Compound & System & Theory & Remark & Result \\
\hline
interstitial oxygen near the interface between amorphous HfO2 and the underlying amorphous InGaZn4O7 & 0.3 Å into the amorphous HfO2 from interface 2, bonded to 1 O at charge +2, bonded to 1 Hf + 1 In + 1 Zn at charge -2, Fermi level at the VBM of amorphous InGaZn4O7, against O2 molecules & hybrid DFT (HSE06) & one site in one model; includes a wider rearrangement of the stack; its depth differs with its charge; not checked against measurements & ΔEf, charge state +1 -0.81 eV \\
the aqueous cleavage of the Ga-N bond of GaCl2(H2O)-NHGa(OH)2(H2O) (a cluster model of GaN) by OH⁻ & 3 further explicit waters, etchant at 1 mol/L, hydrolysis & PBE0-D3(BJ)/SMD//B3LYP-D4 & this method missed its lab check; includes the metal's uptake of water; the metal may hold too few waters; forms with a further bridge, which can be much lower, were left out & Gibbs energy change ΔG for forming the prereaction complex from the separated reactants at 25 °C -57.2 kJ mol⁻¹; ΔG(separated reactants → TS) at 25 °C for Ga–N rupture 6.3 kJ mol⁻¹; ΔG of the product complex vs. separated reactants (25 °C) -65.9 kJ mol⁻¹ \\